We ran HISS on Hf₂Mo₂C₃ (R-3m) and found that its density of states within about 0.2 eV of the Fermi level is 0.458 states/eV per atom. When RuMo2SiN2 (P4mm) is calculated with PBEsol, the density of states within about 0.2 eV of the Fermi level is 0.773 states/eV per atom.